Calculated properties

crystal; space group; theory; remark; result
Pd2Nb; No. 71; HSE06; without LO-TO splitting; maximum zone-center phonon frequency (no LO-TO splitting) 199 cm^-1
VS2; No. 186; optB88-vdW; -; "DOS near EF (about ±0.2 eV) 0.589 states/eV per atom; spin polarization around the Fermi energy 4.05 %; largest local spin magnetic moment μ_spin 0.576 μB"